We ran r²SCAN+SOC on a neutral vacant tantalum site in orthorhombic TaCuGe (tantalum copper germanide) (Pnma, No. 62) (24 atoms per supercell) and found that its DOS within ~0.4 eV of E_F is 0.326 states/eV per atom.